Calculated properties

compound; space group; system; method; remark; result
Cu14ZnGe; Amm2; neutral Cu vacancy (site 3 of 7), 48-atom cell, from the pure elements; SG4; doubtful: it includes the strain energy of another functional's geometry; E_form 1.27 eV
(100)-oriented tetragonal MgCu₂GeSe₄ surface; I4̄2m, No. 121; 11.4 Å thick film; hybrid DFT (HSE06); -; γ_surf 0.70 J m⁻²